Computed values

When LiAsO$_{2}$ (No. 166) is calculated with SevenNet-l3i5+D3(BJ) (machine-learned potential), the formation energy is -1.22 eV per atom.
We ran GGA-PBEsol on the Sc-Ag compound ScAg$_{2}$ (No. 139) and found that its formation energy is -0.33 eV per atom.
We ran rev-vdW-DF2 on SnCuO2 (P4mm) and found that its formation energy is -0.96 eV per atom.
When MnGa2Se4 (I-42m) is calculated with PET-OMat-S (machine-learned potential), the formation energy is -0.56 eV per atom.
We ran PET-OMat-S (machine-learned potential) on GaY$_{5}$N$_{6}$ (gallium yttrium nitride) (No. 187) and found that its formation energy is -1.38 eV per atom.
We ran revPBE on PbCdSe2 (R-3m) and found that its formation energy is -0.56 eV per atom.
We ran MACE-MPA-0+D3(BJ) (machine-learned potential) on CsRbAu$_{2}$O$_{4}$ (cesium rubidium gold oxide) (No. 38) (remark: doubtful: it relaxed to a cell whose proportions differ from the given one's by over 8%) and found that its formation energy is -0.91 eV per atom.
We ran DFT-LDA on InAsAl2P4 (P3m1) and found that its formation energy is -0.21 eV per atom.
We ran PBE+U on the Eu-Ni-Sn compound EuNi$_{9}$Sn$_{2}$ (No. 127) and found that its formation energy is -0.15 eV per atom.
We ran PET-OMAD-S (machine-learned potential) on ordered Mg$_{0.5}$Cd$_{0.5}$S (No. 156) and found that its formation energy is -1.03 eV per atom.
Experiment gives CaFeSi2O6 (hedenbergite, C2/c) a formation enthalpy of -2844.2 kJ/mol (298 K). We ran GGA-PBEsol on CaFeSi2O6 (C2/c) (spins ferromagnetic) and found that its formation energy is -2.59 eV per atom.
When SnSrZr$_{2}$O$_{6}$ (tin strontium zirconium oxide) (No. 65) is calculated with GGA-PBEsol, the formation energy is -2.94 eV per atom.
When ordered Mg$_{0.75}$Zn$_{0.25}$O (No. 65) is calculated with r²SCAN+rVV10, the formation energy is -2.67 eV per atom.
When Ge$_{3}$Sb$_{4}$ (No. 176) is calculated with PET-OMat-S (machine-learned potential), the formation energy is 0.25 eV per atom.
When ordered Zr$_{0.75}$Hf$_{0.25}$O$_{2}$ (No. 38) is calculated with GGA-PBEsol, the formation energy is -3.57 eV per atom.
We ran GGA-PBE on TlAu$_{7}$O$_{4}$ (thallium gold oxide) (No. 12) and found that its formation energy is -0.05 eV per atom.